- Ba<sub>2</sub>P<sub>2</sub>O<sub>7</sub> (Pnma, No. 62): DFT-r2SCAN average Bader volume of Ba 24.3 Å3, average Bader volume of P 2.9 Å3, average Bader volume of O 16.9 Å3